First-principles data

At the rev-vdW-DF2 level, CHCN(ads) → CH(ads) + CN(ads) on Co(0001) (remark: this method missed its lab check) shows a forward barrier E<sub>a</sub>,fwd, referenced to the adsorbed reactant of 0.61 eV.
At the HISS level, Ir<sub>Ga</sub> in gallium nitride (net spin 2 μB at charge 0 and 3 μB at charge -1) (remark: such values missed their lab check) shows a vertical emission energy for radiative electron capture at charge state 0 of 0.51 eV, a vertical optical transition energy for electron ionization at q = -1 of 1.96 eV, a vertical optical emission energy, defect to valence band, charge -1 before capture of 2.10 eV and an optical ionization energy (vertical) for hole detrapping from charge 0 of 3.55 eV.
At the r²SCAN level, an H atom (neighbours In at 1.80 Å (which has 5 O), In at 2.25 Å (5 O); nearest O at 2.46 and 2.77 Å) at an O vacancy holding two H (charge +2; as one H on metal and a hydroxyl; the missing O was bonded to 3 In; nearest metals In at 2.1 Å, In at 2.5 Å, Zn at 2.8 Å, In at 2.9 Å and Zn at 3.4 Å) in amorphous In-Ga-Zn oxide (In:Ga:Zn = 4:2:3) (remark: such values missed their lab check, which had only other elements; a learned potential made the glass) shows a C_Q(²H) of 0.055 MHz and an asymmetry η<sub>Q</sub> of the quadrupole coupling tensor of 0.12.
According to RPBE//rev-vdW-DF2, the reaction SiClN(CH<sub>3</sub>)<sub>2</sub>* → N(CH<sub>3</sub>)<sub>2</sub>* + SiCl* on Ru/Si-terminated CsCl-type RuSi(110) has a forward barrier E<sub>a</sub>,fwd, referenced to the adsorbed reactant of 1.02 eV.
At the TASK on r2SCAN geometries level, the coherent twin boundary through the cations on (111) in magnesium oxide (Fm-3m, #225) (repeated every 30 Å) (remark: not checked against measurements) shows a calculated E<sub>g</sub> without the fault of 7.398 eV.
According to r2SCAN + transition-state theory with r2SCAN vibrations, the Si vacancy on Ca-terminated CrB-type CaSi(010) (ideal cut, lowest-energy termination) (remark: this method missed its lab check on pure metals' adatoms; uses lower magnetic states in which it wasn't relaxed) has a log10 of the defect diffusion coefficient along [001] in cm²/s at 300 °C of -19.5, a log₁₀ δD (surface mass transport, cm³/s, 100 °C, along [001], stoichiometric) of -50.7, a log₁₀ δD (surface mass transport, cm³/s, 300 °C, along [001], stoichiometric) of -36.1 and a log₁₀ δD (surface mass transport, cm³/s, 400 °C, along [001], stoichiometric) of -32.0.
At the LDA level, the polar Pca2₁ phase of ZrO<sub>2</sub> with 12.5 cat.% Sc and F on 6.25% of anion sites (stress-free, one quasi-random Zr28Sc4O60F4 cell, uniform polarization reversal with the polar and spacer layers swapping roles) (remark: not checked against measurements) shows a ferroelectric switching barrier of 77.4 meV per formula unit, a ΔE(reversed − initial), same dopant site occupancy of 60.9 meV per formula unit and a spontaneous polarisation along c, taken as half the switched charge of 52.5 μC/cm2.
At the RPBE level, a Si dangling-bond defect (nearest neighbors: two O, one Si) near the Si<sub>0.75</sub>Ge<sub>0.25</sub>(110)/SiO<sub>2</sub> interface with the Si<sub>0.75</sub>Ge<sub>0.25</sub> epitaxially strained to Si (1.4 Å into the amorphous SiO2 from interface 1, total charge 0, reaction: Si-H → H in one of that atom's back bonds) (remark: one path at one site in one model; the bonds that change differ from those named; a lower spin state wasn't relaxed; the same calculation in HSE06 missed its lab check) shows a forward activation energy of 2.49 eV and a reverse reaction barrier of 0.90 eV.
At the transition-state theory on r2SCAN+rVV10 level, the reaction [I]* + HfCl4 → Cl* + [I]HfCl3 at a full inhibitor layer of iodoethane (bound by EtI → C2H4* + I* + ½ H2; 2.7 per nm²) on clean W(110) (1.48 nm² cell, gas at 10 Pa) (remark: not checked against measurements; no saddle was found; the products lie above the transition state; with estimated vibrations) shows a common logarithm of the net per-site reaction rate in s⁻¹ at 150 °C, competition from other reactions ignored of -6.0, a common logarithm of the net per-site reaction rate in s⁻¹ at 250 °C, competition from other reactions ignored of -4.0 and a common logarithm of the net per-site reaction rate in s⁻¹ at 350 °C, competition from other reactions ignored of -2.6.
According to r2SCAN+rVV10, a suspended 4-cation-layer-thick TiO<sub>2</sub> membrane cut parallel to the (110) plane of anatase (I41/amd) (bare) (remark: not checked against measurements; the k-mesh can miss a band edge) has an electron affinity (EA) based on the bulk conduction band edge, averaged over the top and bottom surfaces of 4.58 eV.
At the binary-encounter-Bethe (BEB) theory on Hartree-Fock orbitals with an ωB97M-V threshold level, gaseous FeCpH (name: (cyclopentadienyl)hydridoiron) (remark: not checked against measurements; Hartree-Fock's electronic state may differ from DFT's) shows a total electron-impact ionization cross section at 10 eV of 0.422 Å², a total electron-impact ionization cross section at 12 eV of 1.33 Å², a total electron-impact ionization cross section at 15 eV of 2.73 Å², a total electron-impact ionization cross section at 20 eV of 5.54 Å², a total electron-impact ionization cross section at 30 eV of 9.76 Å² and a total electron-impact ionization cross section at 50 eV of 13.3 Å².
At the HSE06 on r2SCAN+rVV10 geometries level, perovskite CaTiO3 with 2 Y for Ca and 1 Ca vacancy in 8 formula units (lowest arrangement found, stress-free, space group Pm) (remark: not checked against measurements) shows a calculated band gap of 4.14 eV.
According to B2GP-PLYP-D3(BJ)//ωB97X-D3(BJ), the gas-phase dissociation GaCl(OMe) → Ga(OMe) + Cl (remark: not checked against measurements) has a bond strength (BDE, 0 K) of 2.12 eV.
According to RPBE on PBEsol geometries, Sn on Ta's site at the 1/2⟨111⟩ edge dislocation in tantalum (Im-3m, #229) (Burgers vector 1/2⟨111⟩, line along ⟨112⟩, glide plane (110), one defect per 8.0 Å of line) (remark: the same calculation in r2SCAN missed its lab check) has a segregation energy to the dislocation, sign chosen so that positive means attraction of 0.19 eV.
According to transition-state theory on optB88-vdW//r2SCAN+rVV10, tricarbonyl(cycloheptatriene)molybdenum adsorbed on a full inhibitor layer of butanal (bound by butanal → C4H7O* + ½ H2; 5.9 per nm²), less one molecule per cell, on clean Mo(110) (1.54 nm² cell, gas at 10 Pa) (remark: not checked against measurements; with estimated vibrations) has a common logarithm of the fraction of sites occupied by the intact molecule at equilibrium at 250 °C, disregarding reactions of -7.2.
At the r2SCAN+rVV10 level, adsorbed SiH<sub>2</sub>Cl<sub>2</sub> on an isolated S-deficient MoS<sub>2</sub> monolayer, one out of every 16 upper-face S atoms being absent (coverage 0.72 per nm², intact) shows a minimum nonbonded Si(ads)···S(surf) distance of 3.67 Å, a largest change in Si-Cl bond length on adsorption of 0.006 Å and a largest change in Si-H bond length on adsorption of -0.001 Å.
At the transition-state theory on r2SCAN+rVV10 level, Mo(C6H6)2 adsorbed on amorphous Ta<sub>2</sub>O<sub>5</sub> with 4.7×10¹⁴ OH/cm² (1.27 nm² cell, gas at 10 Pa) (remark: not checked against measurements; a structure isn't fully relaxed; one patch of a glass that a learned potential made; the slab has a lower form) shows a common logarithm of the fraction of sites occupied by the intact molecule at equilibrium at 250 °C, disregarding reactions of -2.5.
At the PBEsol level, Pca2₁ Hf<sub>0.5</sub>Zr<sub>0.5</sub>O<sub>2</sub> with 6.25% Gd on cation sites, compensated by vacancies on 1.56% of O sites ((111) film at +2% biaxial strain, one quasi-random Hf15Zr15Gd2O63 cell, uniform polarization reversal with the polar and spacer layers swapping roles) (remark: not checked against measurements) shows a ΔE(reversed − initial), same dopant site occupancy of 10.6 meV per formula unit and a spontaneous polarisation along c, taken as half the switched charge of 42.7 μC/cm2.
At the HSE06 level, Cl<sub>N</sub> in aluminum nitride (charge -1, spin 1/2, about Cs symmetry, nucleus: Al with 3 N at 1.88 to 1.97 Å and 1 Cl at 2.36 Å, 2.94 Å from the atom with the most spin, mean of 2 alike) (remark: the isotropic part lacks core polarization) shows a smallest-magnitude principal component of A(²⁷Al) of 198 MHz, an intermediate-magnitude principal component of A(²⁷Al) of 205 MHz and a ²⁷Al principal hyperfine constant A<sub>ii</sub> (largest in magnitude) of 252 MHz.
At the rev-vdW-DF2 level, H(ads) on RuAl(100) (Al termination, O precoverage 20.5 nm⁻²) (1.07 nm² cell) (remark: this method missed its lab check on clean surfaces; the surface itself rearranges; an adsorbed state may be short-lived; the layer has a lower arrangement that the search missed; may include a further rebuilding of the surface) shows an energy of formation from H<sub>2</sub>(g) of -0.60 eV and an adsorption energy relative to that on the clean surface (positive = destabilized) of -0.41 eV.
According to PBEsol, carbon (Fd-3m, #227) (in uniaxial strain normal to (110), lateral lattice held) (remark: not checked against measurements; in r2SCAN an instability sets in before the peak) has a uniaxial-strain ideal strength σ<sub>ideal</sub> at the first Cauchy stress maximum of 119.1 GPa and an engineering strain at the peak of the tensile stress–strain curve of 24 %.
According to r²SCAN, F at the coincidence-lattice interface between Ir(111) and Si-terminated 3C-SiC(111) (most stable site, one solute atom per 0.77 nm², matched at 4:3 surface cells, rotated by 30°, SiC strained by 1.9% and 1.9%) (remark: an idealized interface, with no sites tried inside the SiC) has a smallest F-Si spacing around the F solute of 1.63 Å, a Q<sub>Bader</sub>(F solute) of -0.90 e and a site volume of the F solute from Voronoi tessellation of 15.3 Å3.
At the r2SCAN+rVV10 level, the band of the symmetric C-H stretch of CH3 bonded to N (2 modes per cell) at the reacting site after the step O-H* + Mo(NtBu)2(NMe2)2 → O-Mo(NtBu)2(NMe2)* + HNMe2 on α-cristobalite SiO2(101) with 4.9 single silanols per nm² (1.6 nm² cell) (remark: such values missed their lab check in r2SCAN+rVV10; the product may have lower forms) shows an intensity-weighted band center in the harmonic approximation of 2962 1/cm, a ν<sub>anh</sub> (Morse estimate) of 2826 1/cm and an ω<sub>harm</sub> (D in place of H) of 2128 1/cm.
At the RPBE//rev-vdW-DF2 level, NH<sub>2</sub>/Al<sub>3</sub>Ti(110) adlayer system with Al termination (1.4 nm² cell) (remark: not checked against measurements; the surface itself rearranges) shows a ΔE<sub>f</sub> per adsorbate at 8.6 nm^-2 vs. NH<sub>3</sub>(g) and H<sub>2</sub>(g), mean of -0.35 eV, a ΔE<sub>f</sub> per adsorbate at 10.0 nm^-2 vs. NH<sub>3</sub>(g) and H<sub>2</sub>(g), mean of -0.30 eV and a ΔE<sub>f</sub> per adsorbate at 11.4 nm^-2 vs. NH<sub>3</sub>(g) and H<sub>2</sub>(g), mean of -0.25 eV.
According to harmonic transition-state theory on r2SCAN+rVV10//rev-vdW-DF2, the reaction CH3CH2CH3* → CH3CH2CH2* + H* on Al-terminated θ-CuAl2(001) (remark: the same calculation in rev-vdW-DF2 missed its lab check on barriers) has a decadic logarithm of the forward rate coefficient in s⁻¹ at 200 °C of -1.1, a decadic logarithm of the forward rate coefficient in s⁻¹ at 300 °C of 1.2, a decadic logarithm of the forward rate coefficient in s⁻¹ at 400 °C of 2.8, a log10(k<sub>rev</sub>/s⁻¹) at 300 °C, per site at unit coverages of 4.1 and a log10 of the probability of reaction per surface impingement from the gas at 300 °C of -11.7.
At the r2SCAN molecular dynamics level, a recoiling As atom in gallium arsenide (F-43m, #216) (bonded to 4 Ga, 144-atom cell at 0 K, kicked along [0.75 0.4 1], 54° from pointing at a bonded neighbour, on a line that passes 1.3 Å from the As atom 3.8 Å ahead) (remark: not checked against measurements; from the kinematics of one head-on collision with a free atom) shows an E<sub>min</sub> of Xe ions to transfer E<sub>d</sub> (any surviving defect) of 14.8 eV and a knock-on threshold E<sub>th</sub> (incident electron energy, any stable defect) of 349 keV.
At the r2SCAN on r2SCAN+rVV10 geometries level, one He atom in glassy GeS<sub>2</sub> (at one cell's lowest site, centred 3.34 Å from the nearest atom of the undisturbed glass, closest contact He to Ge 3.36 Å) (remark: not checked against measurements; a learned potential made the glass) shows a solution energy (relative to the free gas, negative if bound) of 0.02 eV.
According to ωB97M-V/SMD//B3LYP-D4 with 12 explicit outer waters, the aqueous equilibrium C5H6N⁺ ⇌ C5H5N + H⁺ (ligand, in any protonation state: pyridine) (remark: the method's mean absolute error on like measurements is 1.1 log units) has a negative base-10 logarithm of the acid dissociation constant at 25 °C of 5.1 and a ΔG° of reaction at 25 °C of 29.2 kJ/mol.
At the r²SCAN level, blue gold (In<sub>2</sub>Au) shows a lattice parameter along the a axis of 6.5709 Å. In experiments on it, a = 6.515 Å (fluorite type).
At the r²SCAN level, an O atom (bonded to 2 Ga and 1 Zn at 1.83 to 1.89 Å) in amorphous InGaZnO4 of low density (5.24 g/cm³) (defect-free, quenched sample 6) (remark: such values missed their lab check; a learned potential made the glass) shows an oxygen-17 quadrupolar coupling C_Q of 5.72 MHz and an asymmetry η<sub>Q</sub> of the quadrupole coupling tensor of 0.13.
According to ωB97M-V//ωB97X-D3(BJ), the gas-phase dissociation Hf(NMe2)(OEt)⁺ → Hf(NMe2)⁺ + OEt (remark: not checked against measurements; a structure keeps a stray imaginary mode) has an E<sub>diss</sub> at 0 K of 5.00 eV.
According to r2SCAN + Landauer transport, S replacing Ni at a (110) twin boundary in NiSi (MnP-type) (1.47 solute atoms per nm²) (remark: this method missed its lab check on pure metals' clean boundaries; may not be converged) has an excess specific resistance relative to the clean boundary of 0.42 fΩ m², a specific resistance of 1.59 fΩ m², a ⟨R⟩, average electron reflection probability of 49.0 % and a Landauer–Büttiker conductance per unit area of 0.3085 ×10¹⁵ S/m².